PET-OMat-S (machine-learned potential) run on V3Cr in P4/mmm, tetragonal finished: formation energy per atom = 0.0 eV atom⁻¹
HSE06+D3(BJ) run on VSn2S6 in R-3, rhombohedral, freestanding sheet, 1L (remark: doubtful: it includes the strain energy of another functional's geometry) finished: formation energy per atom = -0.5 eV atom⁻¹
PET-OMAD-S (machine-learned potential) run on HfTi5CuTe2 in Amm2 finished: formation energy per atom = -0.4 eV atom⁻¹
HSE06 run on HNiOCl in R3m (remark: doubtful: it includes the strain energy of another functional's geometry) finished: formation energy per atom = -1.2 eV atom⁻¹
PET-OMat-S (machine-learned potential) run on La2Cu3Ga6 in P-62m, hexagonal finished: formation energy per atom = -0.4 eV atom⁻¹
MS-B86bl run on LaGd5PtMg2 in Amm2, orthorhombic (remark: doubtful: it includes the strain energy of another functional's geometry) finished: formation energy per atom = -0.3 eV atom⁻¹
vdW-DF2 run on V4O2H7F in P1, triclinic (remark: doubtful: it includes the strain energy of another functional's geometry) finished: formation energy per atom = -0.8 eV atom⁻¹
PBEsol run on Sc4P2SbAsO16 in Immm, orthorhombic finished: formation energy per atom = -2.4 eV atom⁻¹
PET-MAD-S 1.6 (machine-learned potential) run on KTlCdSnTe4 in I222, orthorhombic finished: formation energy per atom = -0.6 eV atom⁻¹
GAM run on Mg2PdGa3 in P6_3/mmc, hexagonal (remark: doubtful: it includes the strain energy of another functional's geometry) finished: formation energy per atom = -0.3 eV atom⁻¹
PET-MAD-S 1.6 (machine-learned potential) run on Cs2Ca2H2Cl3F in Fmmm, orthorhombic finished: formation energy per atom = -2.1 eV atom⁻¹
PET-OMat-S+D3(BJ) (machine-learned potential) run on InGa3Se3S in Pm, monoclinic finished: formation energy per atom = -0.6 eV atom⁻¹
PBEsol run on SrCaMg2Ag4 in Pmm2, orthorhombic finished: formation energy per atom = -0.2 eV atom⁻¹
r2SCAN run on Sc6MnGa5 in Immm finished: formation energy per atom = -0.6 eV atom⁻¹
r2SCAN run on PdNb2Se3S3 in Cm, monoclinic (remark: doubtful: it includes the strain energy of another functional's geometry) finished: formation energy per atom = -0.9 eV atom⁻¹
r2SCAN run on Sr2Ca2In2N in I4_1/amd, tetragonal finished: formation energy per atom = -0.7 eV atom⁻¹
r2SCAN run on AuAg4In in C2/m, monoclinic finished: formation energy per atom = -0.1 eV atom⁻¹
r2SCAN run on Hf3SnO8 in P-43m (remark: doubtful: two programs disagree under PBEsol) finished: formation energy per atom = -3.3 eV atom⁻¹
r²SCAN+rVV10 run on arsenic(III) selenide in Pnma, orthorhombic (remark: doubtful: it includes the strain energy of another functional's geometry) finished: formation energy per atom = -0.1 eV atom⁻¹ [lab value: As2Se3 (phase not stated): formation enthalpy = -102.6 kJ/mol]
r2SCAN run on K5PtAuO2 in P4/mmm, tetragonal finished: formation energy per atom = -0.8 eV atom⁻¹
LDA run on CdIn8 in I4/mmm (remark: doubtful: it includes the strain energy of another functional's geometry) finished: formation energy per atom = 0.0 eV atom⁻¹
AM05 run on In4Bi3SbS8 in R-3m, rhombohedral (remark: doubtful: it includes the strain energy of another functional's geometry) finished: formation energy per atom = -0.4 eV atom⁻¹
AM05 run on Fe2Al3Si in Fd-3m, cubic (remark: doubtful: it includes the strain energy of another functional's geometry) finished: formation energy per atom = -0.5 eV atom⁻¹
MACE-MPA-0 (machine-learned potential) run on MnCoPd2Ni6 in C2, monoclinic finished: formation energy per atom = 0.0 eV atom⁻¹